First-principles data

compound  symmetry  case  theory  remark  result
short-circuited WSi2/o-Hf0.5Zr0.5O2/WSi2 heterostructure (polar Pca2_1 phase, Si-terminated electrodes, all layers (001)-oriented)  -  8 cation planes thick, ordered alloy, tetragonal WSi2 strained to fit the film, abrupt single-domain model, polarization counted from cubic fluorite  RPBE on r2SCAN+rVV10 geometries  not checked against measurements  internal electric field along the film normal (positive along the polarization) 3.3 MV/cm
non-crystalline Zr2Al2O7  -  reaction Al-O + H2O → Al-OH + H-O of one molecule with one Al-O bond, at one 1.81 Å bond picked as typical, with the attacked Al bonded to 5 O, and the leaving O to 1 Al and 2 Zr at angles of 112° and 133° to the bond  PBE0-D3(BJ) on r2SCAN+rVV10 geometries  a learned potential made the glass; the attacked bond doesn't fully break  calculated Γ-point electronic gap of the cell in the reaction's final state 5.79 eV
the aqueous oxidation of the Si-Si bond of SiH(SiH3)F-SiH3 (a cluster model of silicon) by peracetic acid  -  3 further explicit waters, etchant at 1 mol/L, multistep oxidation  r2SCAN-D4/SMD//B3LYP-D4  this method missed its lab check; the change with temperature is unreliable  log10(k_Eyring/s⁻¹) per bond at 80 °C with 1 mol/L etchant 6.6
SiMe2(NMe2)2 adsorbed on Ir(111), with a quarter layer of O in fcc hollows (2×2)  -  coverage 0.98 per nm², intact  rev-vdW-DF2  -  min. d(H–Ir), adsorbate H to surface Ir 1.91 angstrom
gaseous NH2  -  name: amino radical  PBE0-D3(BJ)//ωB97X-D3(BJ)  -  adiabatic ionization potential 11.09 eV
Os (osmium)  P63/mmc, hexagonal  substrate-free layer, 1.19 nm thick, parallel to the (10-10) plane, 10 atomic layers, both faces Os-terminated and cut 0.79 Å above the next layer  r²SCAN  this method missed its lab check on elements' work functions; magnetic here, unlike the bulk, perhaps spuriously  work function 5.10 eV
gaseous Fe(OH)  -  name: hydroxoiron  binary-encounter-Bethe (BEB) theory on Hartree-Fock orbitals with an ωB97M-V threshold  not checked against measurements; Hartree-Fock's electronic state may differ from DFT's; a ground state's spin is unsure  maximum total electron-impact ionization cross section 5.43 Å²; electron energy at the ionization cross section maximum 82 eV
amorphous In-Ga-Zn oxide (In:Ga:Zn = 1:1:4)  -  Zn atom (bonded to 4 O; to 5 O without the defect; 2.56 Å from the defect) at an O vacancy (charge +2; the missing O was bonded to 1 Ga and 3 Zn; nearest metals Zn at 2.2 Å, Zn at 2.4 Å, Ga at 2.4 Å, Zn at 2.6 Å and Ga at 3.1 Å)  r²SCAN  such values missed their lab check; a learned potential made the glass  ⁶⁷Zn C_Q 27.4 MHz; asymmetry parameter η of the electric field gradient tensor 0.53
low-density non-crystalline InGaZnO4 (mass density 5.24 g/cm³)  -  In atom (bonded to 5 O at 2.05 to 2.33 Å), defect-free, quenched sample 1  LAK on r2SCAN geometries  such values missed their lab check, which had only other elements; a learned potential made the glass  ¹¹⁵In NQCC (C_Q) 272 MHz
one HF molecule on free-standing monolayer h-BN with a triangular nine-atom hole (six B and three N) whose 9 rim atoms each carry one H  -  -  r2SCAN+rVV10  r2SCAN+rVV10 missed its lab check on the few such cases measured; a lower path may be missing; only a gas that has settled in a well meets a barrier  saddle-point energy for passage through the sheet, referenced to the gas phase -0.187 eV
monoclinic hafnium oxide  -  Co(Hf) defect, charge +1, spin 1, about C1 symmetry, nucleus: O with 3 Hf at 2.04 to 2.17 Å, 4.01 Å from the atom with the most spin  HSE  a lower, rearranged state exists; the ground state is unsure  site-projected net spin of p character (PAW sphere) 0.034 electrons
CHCHCHCCH(ads) → CHCHCHC(ads) + CH(ads) on CoSi2(111) with Si termination  -  -  rev-vdW-DF2  the surface itself rearranges  transition-state C–C bond length for the bond being broken 2.02 angstrom; modulus of the imaginary harmonic frequency of the transition structure on a rigid slab 275 1/cm; Q_ads^TS (Bader, net) -3.04 e; ZPE difference between transition state and initial state -0.07 eV